Calculated properties

## rhombohedral C4Cl3CoO4Ge (R3)
HSE06+D3(BJ) results
volume: 19.5 Å³/atom